Crystal	Space group	Case	Functional	Remark	Result	lab value
W2MoVTe8	P3m1	-1.5% biaxial strain in the (0001) plane	PBEsol+DMFT	-	largest local d moment surviving at long times in the paramagnet 0.786 μ_B; largest instantaneous d-electron local moment 2.011 μ_B; QP mass enhancement 1.742	-
PbPtN	P42/mmc	-	HSE12s	-	computed bandgap 0.00 eV	-
SiCl2F3I	Cmce, #64	1 GPa	r2SCAN+D3(BJ)	without LO-TO splitting	highest phonon wavenumber at q = 0 (without LO–TO splitting) 1027 cm-1	-
H4MnAs3NS6	R3	+2.25% biaxial strain in the (0001) plane, other dimensions held	r2SCAN+rVV10	-	CBM effective mass 0.96 m0	-
rutile SnO2	P42/mnm, #136	-	LDA	-	CBM effective mass 0.18 m0	electron mass 0.3 m_e (density-of-states)
Ti2Sb	P63/mmc, #194	-	HSE06	-	V/N 17.8 Å3/atom	-
Ga3AlN2As2	Pm, #6	+1% (001) biaxial strain	r²SCAN	-	computed bandgap 0.00 eV	-
Pd7Al	Fm-3m, #225	-	LDA	-	mean density of states in a window of roughly ±0.2 eV centred on E_F 1.288 states/eV per atom	-
Sc3ZnN	Cmcm, #63	-	MACE-MPA-0 (machine-learned potential)	-	lowest optical-branch frequency at the BZ center (negative for an imaginary mode) 92.06 cm-1	-
Ni5Sn	Cmmm, #65	-	MACE-MPA-0 (machine-learned potential)	-	V/N 12.3 Å3/atom	-
ZnCoO2	Pmmm, #47	-	AM05	doubtful: it includes the strain energy of another functional's geometry	ΔH_f -0.93 eV/atom	-
VNi2	I4/mmm, #139	-	HSE06	-	computed bandgap 0.00 eV	-
CaH2Te2	P-3m1, #164	-	LDA	-	hole effective mass m_h* harmonically averaged over directions 0.458 m0; Voigt–Reuss–Hill shear modulus 4.86 GPa; VRH Young's modulus 13.34 GPa; elastic tensor component C11 28.00 GPa; elastic tensor component C12 21.31 GPa	-
LaSeH	P-6m2	on the lattice of LuSeH	r²SCAN	-	median energy of optical excitations 5.938 eV	-
rock-salt GaN	Fm-3m	-1.5% biaxial strain in the (110) plane	DD-RSH-CAM	-	computed minimum direct band gap 4.498 eV	unstrained GaN (2H, P63mc): band gap 3.39 eV (300 K)
Y2Ni3MnGe4	P-4m2, #115	(001) in-plane biaxial strain of -2.4%, no out-of-plane cell relaxation	PBEsol	-	net magnetization 0.19 μB per atom	-
TiNi3	I4/mmm, #139	-	MEAM (force field)	-	lowest optical-branch frequency at the BZ center (negative for an imaginary mode) 146.3 cm-1	-
scheelite-type LuVO4	I41/a	+3% uniaxial strain along [110]	PBEsol	-	computed bandgap 2.36 eV	unstrained LuVO4 (I41/amd): band gap 3.8 eV (single crystal)
C20H14MnO10	P-1, #2	-	r²SCAN	-	largest local spin magnetic moment μ_spin 4.340 μ_B	-
TiRuAl2	F-43m, #216	+1.5% (111) biaxial strain	PBEsol	-	V/N 14.5 Å3/atom	-
Co2Fe3Ni2	R3m, #160	-	SevenNet-l3i5 (machine-learned potential)	-	V/N 11.2 Å3/atom	-
Cd2Sn2STe3	P4mm, #99	-	LDA (VWN)	-	mean density of states in a window of roughly ±0.2 eV centred on E_F 0.292 states/eV per atom	-
Ge5S3Se2	Immm	-	PBEsol	-	V/N 20.0 Å3/atom	-
MnGeS4	C2/m, #12	-	rVV10	without LO-TO splitting	highest phonon wavenumber at q = 0 (without LO–TO splitting) 341 cm-1	-
Ru2Ni6Si3Ge	Pm, #6	-0.5% (100) biaxial strain	PET-MAD-S 1.6 (machine-learned potential)	-	E(ε) − E(0) 0.340 meV/atom; mean biaxial stress (tension positive) -0.926 GPa	-
Nb8Au	I4/mmm, #139	-	PBEsol	-	V/N 17.5 Å3/atom	-
Pb2MgSbBi	Cmc21	-	PBEsol	without LO-TO splitting	highest phonon wavenumber at q = 0 (without LO–TO splitting) 200 cm-1	-
La3Cu3Sb4	I-43d	-	HSE06	-	computed minimum direct band gap 0.574 eV; median energy of optical excitations 2.622 eV	-
ScZr5	Cm, #8	0.5 GPa	HSE06	-	computed bandgap 0.00 eV	-
ordered PbSe0.8Te0.2	P-3m1, #164	-	PET-OMat-S (machine-learned potential)	-	lowest optical-branch frequency at the BZ center (negative for an imaginary mode) 12.42 cm-1	-
Si4H8N2S2	C2/c, #15	-3% (100) biaxial strain	LDA	-	CBM effective mass 1.12 m0	-
Sc3P2Bi	P63/mmc, #194	uniaxial [0001] strain of -4.5%, laterally clamped	r²SCAN	doubtful: the average over energy may be far from the value at the Fermi level itself, and can even change the other way	mean density of states in a window of roughly ±0.4 eV centred on E_F 0.332 states/eV per atom	-